{"formula": "reaction SiI* → I* + Si* on Ru/Si-terminated CsCl-type RuSi(110)", "xc": "harmonic transition-state theory on optB88-vdW//rev-vdW-DF2", "remark": "the same calculation in rev-vdW-DF2 missed its lab check on barriers", "log10 k_fwd (s⁻¹) at 200 °C": 9.1, "log10 k_fwd (s⁻¹) at 300 °C": 9.7, "log10 k_fwd (s⁻¹) at 400 °C": 10.1, "log10 of the reverse rate coefficient in s⁻¹ per surface site at 300 °C, for unit coverages of the reacting species": 8.9}
{"formula": "4H-SiC (0001̄) surface with the remaining sites H-covered", "case": "reaction SiCl2(g) + CH3* → CH2(SiHCl2)* (insertion in a surface bond) at a surface C atom, co-adsorbed H on an adjacent C, slab supercell with 0.98 nm² surface area per side", "xc": "ωB97M-V//r²SCAN+rVV10 with a CCSD(T) cluster correction", "remark": "not checked against measurements", "activation energy from the adsorbed state [eV]": 1.97, "TS energy vs. separated reactants [eV]": 1.69, "reverse barrier [eV]": 3.25, "maximum uphill energy along the reaction pathway, from any state to any later one [eV]": 1.97}
{"formula": "an isolated pair of neutral Ga and Rh atoms", "case": "lowest electronic state found, head-on collision, by centre-of-mass energy", "xc": "scalar-relativistic LDA", "remark": "not checked against measurements", "minimum interatomic separation R_min in a collision at 1 eV [angstrom]": 1.666, "minimum interatomic separation R_min in a collision at 3 eV [angstrom]": 1.612, "minimum interatomic separation R_min in a collision at 10 eV [angstrom]": 1.488, "minimum interatomic separation R_min in a collision at 30 eV [angstrom]": 1.314, "minimum interatomic separation R_min in a collision at 100 eV [angstrom]": 1.077, "minimum interatomic separation R_min in a collision at 300 eV [angstrom]": 0.844}
{"formula": "bare Mo(110) slab", "case": "trimethylindium adsorbed on a full inhibitor layer of butanethiol (bound by BuSH → C4H9S* + ½ H2; 5.9 per nm²), lateral cell area 1.54 nm², under 10 Pa of gas", "xc": "transition-state theory on rev-vdW-DF2//r²SCAN+rVV10", "remark": "not checked against measurements; with estimated vibrations", "common logarithm of the fraction of sites occupied by the intact molecule at equilibrium at 250 °C, disregarding reactions": -9.6}
{"formula": "Si(100)-(2×1) with 0.5 ML OH and 0.5 ML H (one of each on every dimer, OH all on one side of the row)", "case": "band of the antisymmetric C-H stretch of CH3 bonded to N (the higher in wavenumber of 2 such; 2 modes per cell) at the reacting site after the step O-H* + Hf(NEtMe)4 → O-Hf(NEtMe)3* + HNEtMe, simulation cell of 1.2 nm²", "xc": "rev-vdW-DF2", "remark": "the product may have lower forms", "average length of the stretching bonds [angstrom]": 1.104}
{"formula": "isolated Zr⁰–Tl⁰ atom pair", "case": "putative electronic ground state", "xc": "scalar-relativistic r²SCAN", "splitting between the two lowest-energy electron configurations found (R = 0.9 Å) [eV]": 0.15, "splitting between the two lowest-energy electron configurations found (R = 1 Å) [eV]": 0.41, "splitting between the two lowest-energy electron configurations found (R = 1.1 Å) [eV]": 0.31, "splitting between the two lowest-energy electron configurations found (R = 1.2 Å) [eV]": 0.09, "splitting between the two lowest-energy electron configurations found (R = 1.3 Å) [eV]": 0.12, "splitting between the two lowest-energy electron configurations found (R = 1.4 Å) [eV]": 0.22}
{"formula": "the gas-phase silylation Al(CH3)3 + SiHCl3 → Al(SiCl3)(CH3)2 + CH4", "xc": "ωB97M-V//ωB97X-D3(BJ)", "remark": "not checked against measurements", "activation enthalpy at 298 K relative to the separated reactants on the singlet surface [kJ/mol]": 120.6}
{"formula": "gaseous SiMe2(NH2)⁻", "case": "singlet, anion of: amidodimethylsilicon", "xc": "ωB97X-D3(BJ)", "minimum center–ligand bond length r(Si–C) [angstrom]": 1.943, "maximum Si–C distance (central atom to ligand) [angstrom]": 1.956, "Si–N interatomic distance [angstrom]": 1.823, "∠C–Si–C [°]": 96, "θ_min(C–Si–N) [°]": 98, "maximum C–Si–N valence angle [°]": 101}
{"formula": "RuAl", "sg": "#221", "case": "pure shear stress on the (123) plane in the [1̄1̄1] direction", "xc": "DFT-r2SCAN", "ΔV/V_0 at shear strain γ = 1.4% [%]": 0.0, "ΔV/V_0 at shear strain γ = 3.5% [%]": 0.1, "ΔV/V_0 at shear strain γ = 7% [%]": 0.2, "ΔV/V_0 at shear strain γ = 10.5% [%]": 0.5, "ΔV/V_0 at shear strain γ = 14% [%]": 0.8, "ΔV/V_0 at shear strain γ = 17.5% [%]": 1.2}
{"formula": "rutile TiO₂", "case": "epitaxial (101) film, +3% in-plane biaxial strain, P1 symmetry", "xc": "DD-PBE0 on r²SCAN+rVV10 geometries", "remark": "not checked against measurements", "calculated energy band gap [eV]": 3.2}
{"formula": "free-standing (110) slab of polar orthorhombic (Pca21) Hf₀.₅Zr₀.₅O₂ with 5 cation layers", "case": "adsorbate-free, polar along c, Hf and Zr ordered in alternate layers", "xc": "r²SCAN+rVV10", "remark": "not checked against measurements", "diagonal component of the surface stress tensor along the 5.06 Å cell edge (tension positive) [N/m]": -2.03, "surface stress perpendicular to the 5.06 Å cell edge (tensile positive) [N/m]": 2.38, "absolute in-plane shear surface stress parallel to the 5.06 Å cell edge [N/m]": 0.30}
{"formula": "slab model of the monoclinic ZrO₂ (110) surface (P21/c, free-standing, 8 cation layers)", "case": "after replacement of 1 O with 1 NH per 39 Å² on each of the two surfaces", "xc": "r²SCAN+rVV10", "remark": "not checked against measurements", "specific surface energy (mean of both faces, relative to the crystal and free NH3 and H2O at 0 K) [J/m^2]": 2.2, "energy with respect to the bulk monoclinic (P21/c) phase and isolated NH₃ and H₂O molecules at 0 K [meV per cation]": 664.4, "energy per O-to-NH exchange on the clean film by reaction with NH₃ and loss of H₂O (products minus reactants) [eV]": 1.198}
{"formula": "amorphous InZnO_x (In/Zn = 1/3)", "case": "O atom (bonded to 1 In and 3 Zn; 2.96 Å from the defect) at an O vacancy holding one H (charge -1; as H on metal; the missing O was bonded to 1 In and 3 Zn; nearest metals Zn at 1.5 Å, Zn at 2.0 Å, Zn at 2.1 Å, In at 2.1 Å and In at 3.5 Å)", "xc": "DFT-r2SCAN", "remark": "such values missed their lab check; a learned potential made the glass; it may ionize in a larger cell; metals trap two of the electrons, and in HSE06 such forms are almost never as stable as charge +1", "¹⁷O quadrupolar coupling constant C_Q [MHz]": -2.70, "asymmetry parameter η of the electric field gradient tensor": 0.11}
{"formula": "TaN", "sg": "P-6m2", "case": "free-standing 1.78 nm thick (10-10) film, 14 atomic layers, unlike faces with the top one Ta-terminated, 300 K, current along [0001], by projection on atomic spheres", "xc": "DFT-r2SCAN", "layer-resolved ballistic conductance fraction (layer 7 from the top, Ta plane) [%]": 4.0, "layer-resolved ballistic conductance fraction (layer 8 from the top, N plane) [%]": 0.5, "layer-resolved ballistic conductance fraction (layer 9 from the top, Ta plane) [%]": 3.8, "layer-resolved ballistic conductance fraction (layer 10 from the top, N plane) [%]": 1.0, "layer-resolved ballistic conductance fraction (layer 11 from the top, Ta plane) [%]": 10.8, "layer-resolved ballistic conductance fraction (layer 12 from the top, N plane) [%]": 0.9}
{"formula": "SrSn₄", "sg": "#63", "case": "DFT-r2SCAN optimised structure, a_0 < c_0 < b_0", "xc": "DFT-r2SCAN", "v_F (Fermi-surface average) [×10⁵ m/s]": 8.87}
{"formula": "bare TiN(100)", "case": "reaction Ru(EtCp)(dmpd) → Ru(EtCp)* + dmpd* (Ru(EtCp)(dmpd) = (2,4-dimethylpentadienyl)(ethylcyclopentadienyl)ruthenium) at a full inhibitor layer of butylphosphonic acid (bound by BuPO3H2 → PC4H10O3* + ½ H2; 5.6 per nm²), less one molecule per cell,, 1.78 nm² cell, gas at 10 Pa", "xc": "transition-state theory on optB88-vdW//r²SCAN+rVV10", "remark": "not checked against measurements; a surface atom is drawn up, over an unknown barrier; from a constrained structure, not a true saddle; its electronic state is in doubt; with estimated vibrations", "log10 of the forward rate constant from the adsorbed state (s⁻¹) at 250 °C": -62.7}
{"formula": "transition state for the protolysis reaction TaF₅ + HN(CH₃)₂ → Ta(N(CH₃)₂)F₄ + HF in the gas phase", "case": "on the singlet potential energy surface", "xc": "ωB97X-D3(BJ)", "r(Ta–F) for the bond being broken [angstrom]": 2.43, "Mayer bond order of the breaking Ta–F bond": 0.20, "r(H–N) for the bond being broken [angstrom]": 2.67, "Mayer bond order of the breaking H–N bond": 0.00, "Ta-N distance (forming bond) [angstrom]": 1.99, "Mayer bond index for the forming Ta-N bond": 1.16}
{"formula": "gas-phase dissociative electron attachment e⁻ + HfCl3(NEtMe) → HfCl2(NEtMe)⁻ + Cl", "xc": "B2GP-PLYP-D3(BJ)//ωB97X-D3(BJ)", "remark": "not checked against measurements", "0 K thermochemical limit for the reaction [eV]": 4.54}
{"formula": "O vacancy with 2 of its neighboring O swapped for 2 N, near the a-Al₂O₃/a-InGaZnO₄ interface", "case": "1.5 angstroms inside the InGaZnO₄ (amorphous) from interface 1", "xc": "DFT-HSE06", "remark": "one site in one model; a metastable level; this method missed its lab check", "+1/0 CTL referenced to the VBM of amorphous InGaZnO₄ [eV]": 1.50}
{"formula": "InGaZnO₄ (amorphous, low density, 5.24 g/cm³)", "case": "O atom (bonded to 3 In and 1 Ga; 3.11 Å from the defect) at an O vacancy holding one H (charge +1; as H on metal; the missing O was bonded to 2 In and 1 Ga; nearest metals In at 2.0 Å, Ga at 2.0 Å, In at 2.1 Å, Ga at 3.0 Å and In at 3.5 Å)", "xc": "DFT-r2SCAN", "remark": "such values missed their lab check; a learned potential made the glass", "¹⁷O quadrupolar coupling constant C_Q [MHz]": 3.68, "asymmetry parameter η of the electric field gradient tensor": 0.71}
{"formula": "gas-phase protolysis MoCp(CO)2(NO) + HCOOH → Mo(HCOO)(CO)2(NO) + CpH", "xc": "ωB97M-V//ωB97X-D3(BJ)", "remark": "this method missed its lab check on transition metals' reaction enthalpies", "H(products) − H(reactants) at 298 K [kJ/mol]": 95.0, "ΔG of reaction at 100 °C and 1 bar [kJ/mol]": 91.4, "ΔG of reaction at 200 °C and 1 bar [kJ/mol]": 90.3, "ΔG of reaction at 300 °C and 1 bar [kJ/mol]": 89.3, "ΔG of reaction at 400 °C and 1 bar [kJ/mol]": 88.3}
{"formula": "shorted FeCAP made of (001)-oriented Pca21 ZrO₂ and Pt(111) electrodes", "case": "8 cation planes thick, fcc Pt strained to fit the film, abrupt single-domain model, polarization counted from cubic fluorite, planes counted from the interface that the polarization points away from", "xc": "r²SCAN+rVV10", "remark": "not checked against measurements; the electrode is strained by up to 5.3%; an electrode reconstructed", "LDOS at E_F (cation plane 1) [per eV per cation]": 0.027, "LDOS at E_F (cation plane 2) [per eV per cation]": 0.0017, "LDOS at E_F (cation plane 3) [per eV per cation]": 0.00014, "LDOS at E_F (cation plane 4) [per eV per cation]": 1.1e-05, "LDOS at E_F (cation plane 5) [per eV per cation]": 2e-05, "LDOS at E_F (cation plane 6) [per eV per cation]": 0.00030}
{"formula": "amorphous SiO₂ with a methylated surface, used as a model of SiOCH, having 2.8 Si-CH₃ and 1.4 OH per square nanometer", "case": "reaction [C5H9O2]* + Ru(EtCp)2 → EtCp* + [C5H9O2]Ru(EtCp) (Ru(EtCp)2 = bis(ethylcyclopentadienyl)ruthenium) at a full inhibitor layer of pivalic acid (bound by tBuCOOH + OH* → C5H9O2* + H2O; 0.7 per nm²), lateral cell area 1.45 nm², under 10 Pa of gas", "xc": "transition-state theory on ωB97M-V//r²SCAN+rVV10", "remark": "not checked against measurements; a higher saddle may lie on the way; from a constrained structure, not a true saddle; one patch of a glass that a learned potential made; the slab may have a lower form; with estimated vibrations", "common logarithm of the net per-site reaction rate in s⁻¹ at 150 °C, competition from other reactions ignored": -43.8, "common logarithm of the net per-site reaction rate in s⁻¹ at 250 °C, competition from other reactions ignored": -35.7, "common logarithm of the net per-site reaction rate in s⁻¹ at 350 °C, competition from other reactions ignored": -30.1}
{"formula": "short-circuited metal-ferroelectric-metal capacitor of P4mm PbTiO₃(001) with RuO₂-terminated SrRuO₃(001) as the metal", "case": "13 cation planes thick, ending in PbO, cubic perovskite SrRuO3 strained to fit the film, abrupt single-domain model, planes counted from the interface that the polarization points away from", "xc": "r²SCAN+rVV10", "remark": "not checked against measurements", "out-of-plane polar displacement of cations relative to anions in cation layer 1 [angstrom]": 0.26, "out-of-plane polar displacement of cations relative to anions in cation layer 2 [angstrom]": 0.19, "out-of-plane polar displacement of cations relative to anions in cation layer 3 [angstrom]": 0.26, "out-of-plane polar displacement of cations relative to anions in cation layer 4 [angstrom]": 0.21, "out-of-plane polar displacement of cations relative to anions in cation layer 5 [angstrom]": 0.26, "out-of-plane polar displacement of cations relative to anions in cation layer 6 [angstrom]": 0.21}